Calculated properties

## La-for-Si substitution near the SiO2/Si3N4 interface, a-SiO2 side, 1.8 Å from interface 2, local coordination 1 N + 3 O
TASK results
remark: one site in one model; one charge is only metastable; the same calculation in HSE06 missed its lab check
defect level (0/-1) above E_V of a-Si3N4: -0.18 eV